- (111) surface of silicon with one H atop every top-layer Si atom, etch step (*Si)SiI3 + I(g) → *Si• + SiI4(g) (I• breaking the last Si-Si back bond), A = 1.15 nm² per surface cell: RPBE//r2SCAN+rVV10 (remark: not checked against measurements; without the halogen atom's spin-orbit coupling) adsorption energy E_ads prior to reaction, with negative values for exothermic adsorption -0.25 eV, energy of reaction between the separated reactants and the separated products -1.04 eV
- clean Si(001) 2×1, reaction AsH2C(CH3)3(g) → AsHC(CH3)3* + H* (dissociative adsorption; AsHC(CH3)3 goes to the Si atom and H to the Ge atom) at the two atoms of one dimer (bare Si and bare Ge), lateral cell area of 2.36 nm²: rev-vdW-DF2//r2SCAN+rVV10 (remark: not checked against measurements) E_ads of the unreacted molecule (negative = bound) -1.37 eV, reaction energy with the separated reactants as the zero of energy, to the product -1.87 eV
- clean GaAs(001)-c(4×4)β, reaction Al(CH3)3(g) → Al(CH3)2* + CH3* (dissociative adsorption) at the two atoms of one dimer (bare As and bare As), the dimer is the middle one of its block, 1.28 nm² cell: HSE06-D3(BJ)//r2SCAN+rVV10 (remark: not checked against measurements) E_ads of the unreacted molecule (negative = bound) -0.83 eV, reaction energy with the separated reactants as the zero of energy, to the product -1.41 eV
- hydroxylated HfO₂ (monoclinic) (1̄11), 2.3 terminal + 2.3 bridging OH/nm^2, reaction O-Hf(C5H5)(NMe2)2* + O3 → O-Hf(NMe2)2(C5H5O3)* (oxidant's insertion; following O-H* + HfCp(NMe2)3 → O-Hf(C5H5)(NMe2)2* + HNMe2; the grafted Hf is bonded to two O of the surface), lateral cell area of 1.31 nm²: RPBE//r2SCAN+rVV10 (remark: not checked against measurements) E_ads of the unreacted molecule (negative = bound) -0.01 eV, reaction energy with the separated reactants as the zero of energy, to the product -0.38 eV